With DFT-PBEsol, we obtain for Fe2Co5Ni5 [C2/m, No. 12] an average DOS within approximately ±0.4 eV of the Fermi level of 1.057 states/eV per atom, a spin polarisation near the Fermi level of -55.35 % and a largest on-site spin moment of 2.647 μ_B. Calculations on Li2SrO2 [P-3m1, No. 164] with MACE-MPA-0 (machine-learned potential) yield a cell volume per atom of 12.3 Å³ per atom.